Calculated properties

compound	space group	functional	result
ZrRu4Al3	#123	r2SCAN	Zr-site Vzz 1.04 ×10²¹ V/m²; ηQ(Zr) 0.00; absolute value of eQV_zz/h at the zirconium nucleus 4.41 MHz; highest NQR transition frequency for Zr 1.32 MHz; Ru-site Vzz -0.75 ×10²¹ V/m²; ηQ(Ru) 0.57
MgNi2Ga3	#63	r2SCAN	Mg-site Vzz -2.14 ×10²¹ V/m²; ηQ(Mg) 0.96; absolute value of eQV_zz/h at the magnesium nucleus 10.3 MHz; highest NQR transition frequency for Mg 2.74 MHz; Ni-site Vzz -1.85 ×10²¹ V/m²; ηQ(Ni) 0.68